gas-phase DEA reaction SiBr2I2 + e⁻ → SiBr2I + I⁻ by B2GP-PLYP-D3(BJ)//ωB97X-D3(BJ) (remark: not checked against measurements) => thermodynamic energy threshold E_thr at 0 K -0.02 eV